cubic AuAl$_2$ (space group Fm$\bar{3}$m), iron-for-aluminum substitution (Fe$_{\mathrm{Al}}$); RPBE on r²SCAN geometries (remark: not checked against measurements); dissolution energy of Fe with elemental bulk Fe and Al as reference states 1.48 eV
HfZrO$_4$ (space group Pc), nitrogen-yttrium pair (N$_{\mathrm{O}}$–Y$_{\mathrm{Zr}}$), polar orthorhombic phase, alternating Hf and Zr (001) planes, +1 charge state, 3-fold coordinated O site, C1 symmetry; r2SCAN meta-GGA; N–O bond length at the defect 1.377 Å; total spin magnetic moment 1 μ_B
Hf(CH$_3$O)$_4$ + N$_2$H$_4$ → Hf(NH$_2$NH)(CH$_3$O)$_3$ + CH$_3$OH (gas-phase protonolysis); ωB97M-V//ωB97X-D3(BJ) (remark: this method missed its lab check on transition metals' reaction enthalpies); molar reaction enthalpy Δ$_r$H at T = 298 K 41.2 kJ/mol; molar Gibbs energy change on reaction at 100 °C and a pressure of 1 bar 36.2 kJ/mol; molar Gibbs energy change on reaction at 200 °C and a pressure of 1 bar 33.8 kJ/mol; molar Gibbs energy change on reaction at 300 °C and a pressure of 1 bar 31.2 kJ/mol; molar Gibbs energy change on reaction at 400 °C and a pressure of 1 bar 28.3 kJ/mol
non-crystalline InGaZnO$_4$, O atom (bonded to 2 In and 1 Ga; 3.11 Å from the defect) at an O vacancy with one H 2.3 Å away (charge +1; as H on metal; the missing O was bonded to 1 In, 1 Ga and 2 Zn; the metals nearest to the vacant site are Ga at 2.0 Å, Zn at 2.2 Å, Zn at 2.4 Å, In at 3.0 Å and Ga at 3.1 Å); r2SCAN meta-GGA (remark: not checked against measurements; a learned potential made the glass; without the cell's charged background, about 0.2 eV higher per unit of positive charge; with the core hole its sign may differ); O 1s binding energy shift in the initial-state approximation, relative to the O mean in the pristine film -0.25 eV; initial-state ΔBE(O 1s) vs. the same atom without the defect 0.01 eV
pristine RuO$_2$(110), ordered monolayer of the carboxylic acid C9H18O2 (R-COOH → RCOO* + H*, R = octyl, H* on a surface anion), 2.55 molecules/nm², 1 per cell; BEEF-vdW on rev-vdW-DF2 geometries (remark: not checked against measurements; r2SCAN+rVV10's magnetism here may be an artefact); work function Φ of the uncoated substrate 5.78 eV
TS2 for Si–N bond cleavage in Si(NH$_2$)$_3$–NH$_2$ (silicon nitride cluster model) by HF$_2$⁻ in water, 6 further explicit waters, etchant at 1 mol/L, associative path; at this point: Si-N breaks; ωB97M-V/SMD//B3LYP-D4; Si-N Wiberg bond order (bond to the leaving group) 0.07; intrinsic atomic orbital (IAO) charge on the Si center 1.85 e; partial charge on the leaving nitrogen from intrinsic atomic orbital analysis -0.86 e
wurtzite-type Zn$_{0.67}$Mg$_{0.33}$O containing Zr at 2.08% of cation sites and charge-balancing cation vacancies at 2.08% of cation sites, zero stress, single Zn$_{30}$Mg$_{16}$ZrO$_{48}$ SQS, homogeneous polarization switching via the nonpolar h-BN-like phase; DFT (PBEsol) (remark: the same calculation in r2SCAN+rVV10 missed its lab check; real films switch at far lower fields); intrinsic coercive field from max. dE/dP along the path, forward switching 6.2 MV/cm; backward intrinsic coercive field (maximum-slope estimate from the switching path) 8.4 MV/cm
h-BN, boron-magnesium pair (B$_{\mathrm{N}}$–Mg$_{\mathrm{B}}$), using measured cell parameters, net charge +1; r2SCAN meta-GGA (remark: such values missed their lab check); initial-state E$_B$(defective) − E$_B$(pristine) for N 1s, averaged over 2 atoms 2.3 Å from the defect center 1.30 eV; initial-state E$_B$(defective) − E$_B$(pristine) for N 1s, averaged over 2 atoms 2.7 Å from the defect center 1.01 eV; initial-state E$_B$(defective) − E$_B$(pristine) for N 1s, averaged over 2 atoms 2.9 Å from the defect center 0.60 eV; initial-state E$_B$(defective) − E$_B$(pristine) for N 1s, averaged over 2 atoms 3.0 Å from the defect center 1.75 eV; N 1s binding energy shift relative to defect-free bulk in the initial-state approximation (single atom 3.6 Å from the defect centre) 1.47 eV
SiH$_3$CH$_3$ on Si-terminated tetragonal WSi$_2$(112) with 16.9 preadsorbed F atoms per nm², A = 1.24 nm²; rev-vdW-DF2 (remark: the surface itself rearranges; the layer rearranges into a lower form than its reference; the layer has a lower arrangement that the search missed; may include a further rebuilding of the surface); C-H bond length of the adsorbed species 1.10 Å; C-Si bond length of the adsorbed species 1.87 Å; d$_{max}$(Si-H) within the adsorbate 1.50 Å
amorphous GeSe2, reaction Ge-Se + H2S → Ge-SH + H-Se of one molecule with one Ge-Se bond, lowest found in a search over such bonds; PBE0-D3(BJ) on r²SCAN+rVV10 geometries (remark: the same calculation in r2SCAN+rVV10 missed its lab check on reaction energies; a learned potential made the glass); Δ$_r$E relative to the infinitely separated molecule and glass, negative if exoergic -0.27 eV
amorphous mixed oxide of indium, gallium and zinc in the atomic proportions 3:1:2, O atom (neighbours Ga at 1.83 Å (which has 4 O), Zn at 1.90 Å (4 O), In at 2.15 Å (5 O); 3.08 Å from the defect) at interstitial H (charge -1; as H on metal; nearest metals Zn at 1.6 Å, Zn at 1.8 Å, Zn at 3.0 Å, Zn at 3.6 Å and Ga at 3.7 Å); HSE06 ΔSCF on r²SCAN geometries (remark: not checked against measurements; a learned potential made the glass; usually not the lowest form at this charge; includes a lasting rearrangement of the glass; without the cell's charged background, about 0.2 eV higher per unit of positive charge); O 1s core-level shift (CLS) from the mean O binding energy in the pristine film 0.20 eV
non-crystalline Ga$_2$O$_3$, O atom (neighbours Ga at 1.86 Å (which has 4 O), Ga at 1.87 Å (4 O), Ga at 1.90 Å (4 O)), quenched structure 7, no defects; r²SCAN ΔSCF (remark: not checked against measurements; a learned potential made the glass); O 1s core-level shift (CLS) from the mean O binding energy in the pristine film 0.93 eV
pristine (111) facet of Au, ordered monolayer of the phosphonic acid C12H24F3O3P (R-PO(OH)2 → RPO3H* + ½ H2, R = 12,12,12-trifluorododecyl), 3.43 molecules/nm², 1 per cell; rev-vdW-DF2 (remark: not checked against measurements; without the herringbone reconstruction); ΔE$_{rxn}$ per molecule (vs uncoated surface + gas, negative if favourable) -1.38 eV; grafting energy per unit area from the vapour onto the ungrafted surface (negative = favourable) -4.7 eV/nm²; work function Φ of the uncoated substrate 5.46 eV
tetragonal NbAl$_3$(101) (space group I4/mmm), Strukturbericht D0_22, 17.5 Å slab, 1×1 in-plane cell, relaxed, cleavage plane in a 0.87 Å interlayer gap, outermost layer Al on both faces, at one face, Al at 1.56 Å below the outermost atom; r2SCAN meta-GGA (remark: r2SCAN probably overstates the clean faces' magnetism); atomic displacement along the outward surface normal from the bulk-truncated position 0.07 Å; lateral atomic relaxation from the bulk-truncated position 0.04 Å; q$_{Bader}$ 0.32 e; nearest-neighbour Al-Al distance 2.635 Å
Ir(acac)(CO)2 adsorbed on Ir(211) precovered with 2.2 Si per nm², 1.82 nm² cell, acac: acetylacetonate; optB88-vdW//rev-vdW-DF2 (remark: the same calculation in rev-vdW-DF2 missed its lab check on clean surfaces); E$_{ad}$ (negative = bound) -3.31 eV
bare α-MoO3(010), ligand transfer O* + POCl3 → O-POCl2* + Cl*, which hands Cl to a top Mo atom (originally bonded to 6 O), 1.29 nm² cell; transition-state theory on ωB97M-V//r²SCAN+rVV10 (remark: not checked against measurements; the slab may be too thin); common logarithm of the reaction frequency per free site in s⁻¹ at 150 °C, gas supplied at 1 Torr -23.3; common logarithm of the reaction frequency per free site in s⁻¹ at 250 °C, gas supplied at 1 Torr -18.8; common logarithm of the reaction frequency per free site in s⁻¹ at 350 °C, gas supplied at 1 Torr -15.7; log10 of the rate constant (s⁻¹) from the adsorbed state at 150 °C -17.5; log10 of the rate constant (s⁻¹) from the adsorbed state at 250 °C -11.9; log10 of the rate constant (s⁻¹) from the adsorbed state at 350 °C -8.1
the aqueous cleavage of the Sc-O bond of ScCl2(H2O)-OSc(OH)2(H2O) (a cluster model of Sc2O3) by H3PO4, 3 further explicit waters, etchant at 1 mol/L, a path on which the metal first binds the new group; ωB97M-V/SMD//B3LYP-D4 (remark: this method missed its lab check; includes the metal's uptake of water; the metal may hold too few waters; forms with a further bridge, which can be much lower, were left out); product complex (PC) electronic energy relative to infinitely separated reactants -225.8 kJ/mol
nickel adatom defect on an unsupported 2H-WSe$_2$ monolayer with 4% in-plane biaxial tensile strain; HSE06 hybrid DFT (remark: the same atoms are lower as another defect; not checked against measurements); binding energy of the free neutral atom to the sheet (positive if bound) 1.54 eV
an O vacancy with added H near the interface of amorphous HfO2 on amorphous In2O3, 0.6 Å into the amorphous In2O3 from interface 1; HISS (remark: one site in one model; includes a wider rearrangement of the stack; a lower structure may be missing; the passivant doesn't stay bonded at the defect; its depth differs with its charge; not checked against measurements); passivation reaction energy referenced to H$_2$ molecules, with the Fermi level at mid-gap of amorphous In$_2$O$_3$ (negative = exothermic) -2.27 eV
baddeleyite (ZrO$_2$), scandium-hydrogen pair (Sc$_{\mathrm{Zr}}$–H$_{\mathrm{i}}$), charge +1, spin 1/2, about C1 symmetry, nucleus: Zr with 7 O at 2.02 to 2.29 Å, 2.18 Å from the atom with the most spin; HSE06 hybrid DFT (remark: a lower, rearranged state exists; the isotropic part is numerically unsure by about 3 MHz; the isotropic part lacks core polarization); a$_{iso}$(⁹¹Zr) 11.5 MHz
a-InZnO (In:Zn = 5:1), In atom (bonded to 5 O; 2.84 Å from the defect) at interstitial H (charge -1; as H on metal; nearest metals In at 1.8 Å, In at 2.2 Å, In at 2.8 Å, In at 3.0 Å and In at 3.3 Å); r2SCAN meta-GGA (remark: not checked against measurements; a learned potential made the glass; the structure isn't a minimum in HSE06; usually not the lowest form at this charge; without the cell's charged background, about 0.2 eV higher per unit of positive charge; with the core hole its sign may differ); In 1s binding energy shift in the initial-state approximation, relative to the In mean in the pristine film -0.22 eV; initial-state ΔBE(In 1s) vs. the same atom without the defect 0.02 eV
Si$_2$H$_6$* dissociation into SiH$_3$SiH$_2$* + H* on the Mo(110) surface at an acac coverage of 2.3 nm⁻², 1.75 nm² cell, acac: acetylacetonate; RPBE//rev-vdW-DF2 (remark: the layer has a lower arrangement that the search missed; further bonds break past the saddle); energy of the activated complex relative to the reactant in the gas phase -0.11 eV
clean m-HfO$_2$($\bar{1}$11), reaction SiH4 → SiH3* + H* (dissociative adsorption), simulation cell of area 1.31 nm²; r²SCAN+rVV10 (remark: this method missed its lab check on barriers; a higher saddle may lie on the way); activation energy E$_a$ measured from the adsorbed state 0.20 eV; transition state energy E$_{TS}$ referenced to the non-interacting reactants -0.61 eV; reverse barrier 0.20 eV; overall kinetic barrier (largest E$_{later}$ − E$_{earlier}$ over all pairs of states) 0.20 eV
amorphous mixed oxide of indium, gallium and zinc in the atomic proportions 2:1:1, In atom (neighbours O at 2.10, 2.17, 2.19, 2.25, 2.31 and 2.32 Å; nearest metal Ga at 3.24 Å; 5.18 Å from the defect) at an O vacancy holding one H (charge 0; as H on metal; the missing O was bonded to 1 In, 1 Ga and 1 Zn; nearest metals Ga at 1.7 Å, Zn at 1.9 Å, In at 2.5 Å, In at 3.7 Å and In at 3.9 Å); LAK on r²SCAN geometries (remark: not checked against measurements; a learned potential made the glass; it may ionize in a larger cell; the isotropic part lacks core polarization; this form is never the stable one in HSE06); A$_{iso}$(¹¹⁵In) 154 MHz; ¹¹⁵In hyperfine interaction along the principal axis of weakest coupling 149 MHz; second-strongest principal hyperfine coupling to the indium-115 nucleus 150 MHz; largest-magnitude eigenvalue of the In-115 hyperfine matrix 163 MHz
alpha-TeO2 (space group P41212), P on O's site; HSE06 hybrid DFT (remark: this charge state isn't settled); distance between P and its nearest neighbor O in the 0 charge state 1.52 Å; displacement of P from the lattice site in charge state 0 1.83 Å
Hf (space group P63/mmc), interstitial Ir; optB86b-vdW on r²SCAN geometries (remark: not checked against measurements); solution energy of Ir relative to bulk Ir 1.10 eV
gas-phase reaction Hf(CH3)2Cp2 + SiH3OSiOSiH3 → Hf(Si(CH3)(OSiH3)2)(CH3)Cp2, second reactant: a molecular model of a twofold Si, which is a silylene; surface modeled: silica; r²SCAN-D4//ωB97X-D3(BJ) (remark: not checked against measurements); enthalpy of the singlet transition state relative to the separated reactants at 298 K -17.1 kJ/mol
α-Al$_2$O$_3$, tantalum at an interstitial site (Ta$_{\mathrm{i}}$), net magnetization 1 μB (q = +2), 2 μB (q = +1); DD-r²SCAN (remark: one charge is never the lowest (negative U); such values missed their lab check); vertical optical emission energy, conduction band to defect, charge +2 before capture 2.70 eV; vertical electron photoionization energy of the defect in charge state +1 5.02 eV; vertical emission energy for recombination of a valence band hole with the defect in charge state +1 5.13 eV; vertical hole photoionization energy of the defect in charge state +2 7.45 eV
bare Co(0001), ordered monolayer of the carboxylic acid C8H8O2 (R-COOH → RCOO* + ½ H2, R = benzyl), 3.17 molecules per nm², 1 per cell; r²SCAN+rVV10 on rev-vdW-DF2 geometries (remark: not checked against measurements; uncertain by about 0.2 μB); spin moment of the ferromagnetic slab after coating minus that before 0.4 μB per molecule
Hf$_{0.5}$Zr$_{0.5}$O$_2$ (polar orthorhombic, No. 29) doped with Y and V on 9.38% and 9.38% of the cation sites respectively, cell and ions relaxed to zero stress, single Hf$_{13}$Zr$_{13}$Y$_3$V$_3$O$_{64}$ SQS cell; r2SCAN meta-GGA (remark: not checked against measurements; the polar phase is strongly distorted; uncertain, as one strain is very soft); Hill average of the bulk modulus, K$_H$ 159 GPa; G$_{VRH}$ 52 GPa
interstitial F in a stack of monoclinic HfO$_2$(010) between TiN(001) electrodes with 7.5 extra O per nm², electrode side of interface 1, 2.4 Å from the interface, 9.4×10¹³ /cm²; r2SCAN meta-GGA (remark: one site in one model; the defect moves or rebonds away from this site; includes a wider rearrangement of the stack; only its sign was checked against measurements); ΔΦ$_B$,n (> 0 when the effective work function increases) 0.02 eV
SiO2 on Si0.75Ge0.25(001) strained to Si, Si atom (bonded to 4 Si at 2.37 to 2.61 Å; 2.1 Å from the defect's centre; 6.6 Å into the Si0.75Ge0.25 from the interface) at a Ge vacancy (charge -2; 7.7 Å into the Si0.75Ge0.25 from the interface) in a stack; HSE06 hybrid DFT (remark: one small model of the interface; the alloy is an ordered stand-in); ground-state IAO charge of Si -0.10 e